HCOO(ads) on Ir(211)
functional: rev-vdW-DF2
minimum adsorbate–surface O–Ir distance: 2.06 Å
O-C bond length of the adsorbed species: 1.27 Å
C-H bond length of the adsorbed species: 1.10 Å